We ran r2SCAN + a Boltzmann size-effect model on D022 Ga3Hf ((101) top surface, current in that plane and perpendicular to [010], single crystal with fully diffuse surfaces) (remark: not checked against measurements; its bulk resistivity comes from a calculation that missed its lab check) and found that its 295 K resistivity of a 5 nm-thick film is 28.0 μΩ cm, its 295 K resistivity of a 10 nm-thick film is 20.2 μΩ cm and its 295 K resistivity of a 20 nm-thick film is 16.0 μΩ cm. When NiAs-type PtBi (P63/mmc) (averaged over orientations, single crystal with fully diffuse surfaces) is calculated with r2SCAN + a Boltzmann size-effect model (remark: not checked against measurements; its bulk resistivity comes from a calculation that missed its lab check), the 295 K resistivity of a 5 nm-thick film is 21.5 μΩ cm, the 295 K resistivity of a 10 nm-thick film is 16.6 μΩ cm, the 295 K resistivity of a 20 nm-thick film is 14.0 μΩ cm and the 295 K resistivity of a 50 nm-thick film is 12.5 μΩ cm. When breithauptite (nickel antimonide) (averaged over orientations, single crystal with fully diffuse surfaces) is calculated with PBEsol + a Boltzmann size-effect model (remark: not checked against measurements; its bulk resistivity comes from a calculation that missed its lab check), the 295 K resistivity of a 5 nm-thick film is 17.9 μΩ cm, the 295 K resistivity of a 10 nm-thick film is 13.4 μΩ cm, the 295 K resistivity of a 20 nm-thick film is 11.0 μΩ cm and the 295 K resistivity of a 50 nm-thick film is 9.50 μΩ cm. When C40 niobium disilicide ((10-11) top surface, current along [-12-10], single crystal with fully diffuse surfaces) is calculated with r2SCAN + a Boltzmann size-effect model (remark: not checked against measurements; its bulk resistivity comes from a calculation that missed its lab check), the 295 K resistivity of a 5 nm-thick film is 57.4 μΩ cm, the 295 K resistivity of a 10 nm-thick film is 48.7 μΩ cm and the 295 K resistivity of a 20 nm-thick film is 44.1 μΩ cm. We ran r2SCAN + a Boltzmann size-effect model on D022 Al3Ti (I4/mmm) ((110) top surface, current along [1-11], single crystal with fully diffuse surfaces, D022 structure) (remark: not checked against measurements; its bulk resistivity comes from a calculation that missed its lab check) and found that its 295 K resistivity of a 5 nm-thick film is 19.3 μΩ cm, its 295 K resistivity of a 10 nm-thick film is 14.9 μΩ cm and its 295 K resistivity of a 20 nm-thick film is 12.5 μΩ cm. We ran r2SCAN with spin–orbit coupling + a Boltzmann size-effect model on 4H-silver (averaged over orientations, single crystal with fully diffuse surfaces) and found that its 295 K resistivity of a 5 nm-thick film is 8.85 μΩ cm, its 295 K resistivity of a 10 nm-thick film is 5.72 μΩ cm, its 295 K resistivity of a 20 nm-thick film is 3.95 μΩ cm and its 295 K resistivity of a 50 nm-thick film is 2.76 μΩ cm. When AlB2-type tantalum diboride ((10-10) top surface, current in that plane and perpendicular to [-12-10], single crystal with fully diffuse surfaces) is calculated with r2SCAN + a Boltzmann size-effect model (remark: not checked against measurements; its bulk resistivity comes from a calculation that missed its lab check), the 295 K resistivity of a 5 nm-thick film is 16.8 μΩ cm, the 295 K resistivity of a 10 nm-thick film is 13.8 μΩ cm and the 295 K resistivity of a 20 nm-thick film is 12.4 μΩ cm. When LuNi2Ge2 (I4/mmm) ((111) top surface, current along [1-10], single crystal with fully diffuse surfaces) is calculated with r2SCAN + a Boltzmann size-effect model (remark: not checked against measurements; its bulk resistivity comes from a calculation that missed its lab check), the 295 K resistivity of a 5 nm-thick film is 41.8 μΩ cm, the 295 K resistivity of a 10 nm-thick film is 36.1 μΩ cm and the 295 K resistivity of a 20 nm-thick film is 33.1 μΩ cm. We ran PBEsol + a Boltzmann size-effect model on B19 RhMo (Pmma) ((101) top surface, current along [010], single crystal with fully diffuse surfaces) (remark: not checked against measurements; its bulk resistivity comes from a calculation that missed its lab check; the lattice has imaginary phonons at 295 K in one or more functionals) and found that its 295 K resistivity of a 5 nm-thick film is 13.7 μΩ cm, its 295 K resistivity of a 10 nm-thick film is 11.7 μΩ cm and its 295 K resistivity of a 20 nm-thick film is 10.6 μΩ cm. When B31 nickel monosilicide ((100) top surface, current along [010], single crystal with fully diffuse surfaces) is calculated with r2SCAN + a Boltzmann size-effect model (remark: not checked against measurements; its bulk resistivity comes from a calculation that missed its lab check), the 295 K resistivity of a 5 nm-thick film is 22.7 μΩ cm, the 295 K resistivity of a 10 nm-thick film is 16.3 μΩ cm and the 295 K resistivity of a 20 nm-thick film is 12.7 μΩ cm. When Ag5Sr (P6/mmm) ((11-20) top surface, current in that plane and perpendicular to [0001], single crystal with fully diffuse surfaces) is calculated with r2SCAN + a Boltzmann size-effect model (remark: not checked against measurements; its bulk resistivity comes from a calculation that missed its lab check), the 295 K resistivity of a 5 nm-thick film is 25.9 μΩ cm, the 295 K resistivity of a 10 nm-thick film is 18.3 μΩ cm and the 295 K resistivity of a 20 nm-thick film is 14.0 μΩ cm. We ran PBEsol + a Boltzmann size-effect model on InCuPt2 (P4/mmm) (averaged over orientations, single crystal with fully diffuse surfaces) (remark: not checked against measurements; its bulk resistivity comes from a calculation that missed its lab check) and found that its 295 K resistivity of a 5 nm-thick film is 22.1 μΩ cm, its 295 K resistivity of a 10 nm-thick film is 15.4 μΩ cm, its 295 K resistivity of a 20 nm-thick film is 11.6 μΩ cm and its 295 K resistivity of a 50 nm-thick film is 9.19 μΩ cm. We ran r2SCAN + a Boltzmann size-effect model on YRh2Si2 (I4/mmm) ((110) top surface, current along [1-10], single crystal with fully diffuse surfaces) (remark: not checked against measurements; its bulk resistivity comes from a calculation that missed its lab check) and found that its 295 K resistivity of a 5 nm-thick film is 41.2 μΩ cm, its 295 K resistivity of a 10 nm-thick film is 33.6 μΩ cm and its 295 K resistivity of a 20 nm-thick film is 29.4 μΩ cm. When RhB (rhodium monoboride) (P63/mmc) (averaged over orientations, single crystal with fully diffuse surfaces) is calculated with r2SCAN with spin–orbit coupling + a Boltzmann size-effect model (remark: not checked against measurements; its bulk resistivity comes from a calculation that missed its lab check), the 295 K resistivity of a 5 nm-thick film is 24.6 μΩ cm, the 295 K resistivity of a 10 nm-thick film is 16.8 μΩ cm, the 295 K resistivity of a 20 nm-thick film is 12.4 μΩ cm and the 295 K resistivity of a 50 nm-thick film is 9.48 μΩ cm. When D022 TaNi3 (I4/mmm) ((101) top surface, current along [010], single crystal with fully diffuse surfaces) is calculated with r2SCAN + a Boltzmann size-effect model (remark: not checked against measurements; its bulk resistivity comes from a calculation that missed its lab check), the 295 K resistivity of a 5 nm-thick film is 16.3 μΩ cm, the 295 K resistivity of a 10 nm-thick film is 12.8 μΩ cm and the 295 K resistivity of a 20 nm-thick film is 10.9 μΩ cm. When In2IrLi (Fm-3m) (averaged over orientations, single crystal with fully diffuse surfaces) is calculated with r2SCAN + a Boltzmann size-effect model (remark: not checked against measurements; its bulk resistivity comes from a calculation that missed its lab check), the 295 K resistivity of a 5 nm-thick film is 18.2 μΩ cm, the 295 K resistivity of a 10 nm-thick film is 13.7 μΩ cm, the 295 K resistivity of a 20 nm-thick film is 11.3 μΩ cm and the 295 K resistivity of a 50 nm-thick film is 9.84 μΩ cm. We ran r2SCAN + a Boltzmann size-effect model on V2B3 (Cmcm) ((111) top surface, current in that plane and perpendicular to [10-1], single crystal with fully diffuse surfaces) (remark: not checked against measurements; its bulk resistivity comes from a calculation that missed its lab check) and found that its 295 K resistivity of a 5 nm-thick film is 28.7 μΩ cm, its 295 K resistivity of a 10 nm-thick film is 22.8 μΩ cm and its 295 K resistivity of a 20 nm-thick film is 19.6 μΩ cm. When MgIn3 (Pm-3m) ((110) top surface, current along [001], single crystal with fully diffuse surfaces) is calculated with r2SCAN + a Boltzmann size-effect model (remark: not checked against measurements; its bulk resistivity comes from a calculation that missed its lab check), the 295 K resistivity of a 5 nm-thick film is 17.9 μΩ cm, the 295 K resistivity of a 10 nm-thick film is 13.1 μΩ cm and the 295 K resistivity of a 20 nm-thick film is 10.4 μΩ cm. We ran r2SCAN + a Boltzmann size-effect model on MgCu2-type ScAl2 ((111) top surface, current in that plane and perpendicular to [10-1], single crystal with fully diffuse surfaces) (remark: not checked against measurements; its bulk resistivity comes from a calculation that missed its lab check) and found that its 295 K resistivity of a 5 nm-thick film is 28.9 μΩ cm, its 295 K resistivity of a 10 nm-thick film is 22.5 μΩ cm and its 295 K resistivity of a 20 nm-thick film is 19.1 μΩ cm. We ran r2SCAN + a Boltzmann size-effect model on Ni3Mg2P (R-3m) ((10-11) top surface, current in that plane and perpendicular to [01-1-1], single crystal with fully diffuse surfaces) (remark: not checked against measurements; its bulk resistivity comes from a calculation that missed its lab check) and found that its 295 K resistivity of a 5 nm-thick film is 31.6 μΩ cm, its 295 K resistivity of a 10 nm-thick film is 26.6 μΩ cm and its 295 K resistivity of a 20 nm-thick film is 23.9 μΩ cm. When B33 AlZr ((101) top surface, current in that plane and perpendicular to [10-1], single crystal with fully diffuse surfaces) is calculated with r2SCAN + a Boltzmann size-effect model (remark: not checked against measurements; its bulk resistivity comes from a calculation that missed its lab check), the 295 K resistivity of a 5 nm-thick film is 77.5 μΩ cm, the 295 K resistivity of a 10 nm-thick film is 63.0 μΩ cm and the 295 K resistivity of a 20 nm-thick film is 56.0 μΩ cm. When C40 vanadium disilicide (P6222) (averaged over orientations, single crystal with fully diffuse surfaces) is calculated with PBEsol + a Boltzmann size-effect model (remark: not checked against measurements; its bulk resistivity comes from a calculation that missed its lab check), the 295 K resistivity of a 5 nm-thick film is 69.0 μΩ cm, the 295 K resistivity of a 10 nm-thick film is 59.8 μΩ cm, the 295 K resistivity of a 20 nm-thick film is 55.3 μΩ cm and the 295 K resistivity of a 50 nm-thick film is 52.7 μΩ cm. When B2 AlIr (Pm-3m) (averaged over orientations, single crystal with fully diffuse surfaces) is calculated with PBEsol + a Boltzmann size-effect model (remark: not checked against measurements; its bulk resistivity comes from a calculation that missed its lab check), the 295 K resistivity of a 5 nm-thick film is 23.0 μΩ cm, the 295 K resistivity of a 10 nm-thick film is 14.7 μΩ cm, the 295 K resistivity of a 20 nm-thick film is 9.88 μΩ cm and the 295 K resistivity of a 50 nm-thick film is 6.34 μΩ cm. We ran r2SCAN + a Boltzmann size-effect model on InAgLi2 (F-43m) (averaged over orientations, single crystal with fully diffuse surfaces) (remark: not checked against measurements; its bulk resistivity comes from a calculation that missed its lab check) and found that its 295 K resistivity of a 5 nm-thick film is 16.9 μΩ cm, its 295 K resistivity of a 10 nm-thick film is 12.5 μΩ cm, its 295 K resistivity of a 20 nm-thick film is 10.1 μΩ cm and its 295 K resistivity of a 50 nm-thick film is 8.70 μΩ cm.